First-principles data

## La3Pd2CuAl3 intermetallic (P31m, no. 157), Y_La center, substituted fraction x = 1/9
SevenNet-0 (machine-learned potential) results
ΔE_sub: -0.15 eV

## Zr6NO (R-3, no. 148), Se_N center, substituted fraction x = 1/4
DFT (r2SCAN) results
ΔE_sub: 2.47 eV